Computed values

We ran DFT (r2SCAN) on Ti$_{2}$MoAl (Fm$\bar{3}$m, cubic) and found that its mean atomic volume is 15.9 Å³/atom.
We ran mBEEF on Mn$_{2}$IrIn (F$\bar{4}$3m, cubic) (remark: not the ground state) and found that its mean atomic volume is 15.7 Å³/atom.